[r2SCAN meta-GGA] intermetallic MgPdAu4 (#12): formation enthalpy = -0.33 eV/atom
[r²SCAN+rVV10] Sr3Y4O9 (strontium yttrium oxide) (#146): formation enthalpy = -3.52 eV/atom
[r2SCAN meta-GGA] intermetallic DyFeAl4 (#51): formation enthalpy = -0.40 eV/atom
[r2SCAN meta-GGA] rutile SnO2 (#136): formation enthalpy = -1.86 eV/atom; vs experiment: formation enthalpy -138.8 kcal/mol (rutile)